crystal, symmetry, case, functional, remark, result
rocksalt titanium(IV) carbide, Fm3̄m, "under uniaxial strain of +1.5% in the [001] direction, other dimensions fixed", HSE03, without LO-TO splitting, highest zone-center phonon frequency 527 cm-1
gamma-tungstia, -, uniaxial [100] strain of -3%, PET-OMat-S (machine-learned potential), doubtful, "energy relative to the unstrained cell 5.868 meV/atom; uniaxial stress, positive in tension -4.645 GPa"
ordered CdS₀.₂₅Se₀.₇₅, Pm, ε_biax = +1.6% in the (001) plane, r2SCANh, -, computed smallest direct gap 1.589 eV
LaPd₃Au₂, P6/mmm, -, r2SCAN, -, volume 19.5 Å³/atom